Calculated properties

When W on Hf's site near the interface of amorphous HfO2 on amorphous InGaZn4O7 (0.6 Å into the amorphous HfO2 from interface 1, at a site bonded to 5 O) is calculated with DFT-r2SCAN (remark: one site in one model; shallow levels aren't counted), the stable charge q between the valence and conduction band edges of a-InGaZn4O7 is 2 e. We ran TASK on aluminum substituting for zinc near the interface of amorphous Al2O3 on amorphous InGaZn4O7 (3.8 Å deep in the a-InGaZn4O7 layer measured from interface 2, bonded to 5 O) (remark: one site in one model; shallow levels aren't counted) and found that its stable charge q between the valence and conduction band edges of a-InGaZn4O7 is 1 e.